Calculated properties

| Crystal | Space group | Method | Volume [Å3/atom] |
|---|---|---|---|
| Sc4S4TeSe | #12 | r2SCAN+D3(BJ) | 23.4 |